rev-vdW-DF2 gives a (100)-oriented surface of SnPbGe2 (Pmn21) (thickness t = 4.4 Å) an ionization potential of 4.55 eV.
DFT-PBE gives a neutral N-site vacancy (site 5 of 6) in InGa5N6 (Pm) (supercell of 24 atoms) a mean outward shift of the defect site's first shell of neighbours of -0.072 Å and a largest shift of a host atom of 0.217 Å.